Hf-Zr-Au compound HfZrAu [I4mm], (103) face, ZrAu-terminated, with Hf beneath and, on the other side, Hf-terminated, with ZrAu beneath | r²SCAN | surface energy γ̄ (mean of top and bottom surfaces) 1.70 J/m2 | mean direction-averaged surface stress (tensile positive) 2.3 N/m
Nb2O2F3 [C2/c], (100) surface, ending in half a plane of F over F and Nb, from the bulk band edges | HSE | EA 4.99 eV
monoclinic HfO2, Lu–F complex (Lu_Hf–F_O) | PBE0 | pairing energy (F_O[+] + Lu_Hf[0] -> (F_O–Lu_Hf)[+], positive means attraction) 0.24 eV | pairing energy (F_O[+] + Lu_Hf[-] -> (F_O–Lu_Hf)[0], positive means attraction) 0.50 eV | pairing energy (F_O[0] + Lu_Hf[-] -> (F_O–Lu_Hf)[-], positive means attraction) 0.38 eV
weberite-type Gd3NbO7 (001) [Cmcm], terminated by 2 O, with GdNb beneath, from the bulk band edges | r²SCAN | EA 1.96 eV